First-principles data

We ran PBEsol on Ta3MoSiP3 [Amm2] and found that its electronic DOS in a window of about ±0.2 eV centered on the Fermi energy is 0.235 states/eV per atom, its GH is 118.8 GPa, its E_VRH is 299.5 GPa, its Poisson's ratio from the Hill-averaged bulk and shear moduli is 0.261, its polycrystalline longitudinal elastic wave velocity vl is 5.970 km/s and its polycrystalline shear wave velocity is 3.397 km/s.
When MoRhAl [Imm2] (on the lattice of MoRhCu) is calculated with HSE06, the electronic DOS in a window of about ±0.2 eV centered on the Fermi energy is 0.492 states/eV per atom and the Fermi velocity averaged over the Fermi surface is 4.835 10⁵ m/s.
When Al₃Ir₄W [P4/mmm, tetragonal] (keeping the WCu₄Al₃ lattice) is calculated with r2SCAN, the electronic DOS in a window of about ±0.2 eV centered on the Fermi energy is 0.270 states/eV per atom.
We ran rVV10 on 1T-TiSe₂ [P3̄m1, trigonal] (strained +4.5% in shear between [11̄00] and [0001]) and found that its electronic DOS in a window of about ±0.2 eV centered on the Fermi energy is 0.339 states/eV per atom, its Fermi velocity averaged over the Fermi surface is 3.324 10⁵ m/s, its total energy per atom referenced to zero strain is 1.733 meV per atom and its tangential stress is 0.521 GPa.
When Zn₃Au₄Ti [P4/mmm, tetragonal] is calculated with r2SCAN+SOC, the electronic DOS in a window of about ±0.2 eV centered on the Fermi energy is 0.447 states/eV per atom.
When AuRbCsF₆ [Cm, monoclinic] is calculated with HSE06 (remark: doubtful: the average over energy may be far from the value at the Fermi level itself, and can even change the other way), the electronic DOS in a window of about ±0.2 eV centered on the Fermi energy is 0.575 states/eV per atom.
We ran PBEsol on GaZr₂Sb₃ [P4̄m2, tetragonal] and found that its electronic DOS in a window of about ±0.2 eV centered on the Fermi energy is 0.361 states/eV per atom, its GH is 71.09 GPa, its E_VRH is 172.9 GPa, its single-crystal elastic constant C11 is 178.6 GPa, its single-crystal elastic constant C12 is 65.77 GPa and its single-crystal elastic constant C13 is 56.91 GPa.
When W₂Ta₅ [R3̄m, rhombohedral] is calculated with r2SCAN, the electronic DOS in a window of about ±0.2 eV centered on the Fermi energy is 0.912 states/eV per atom.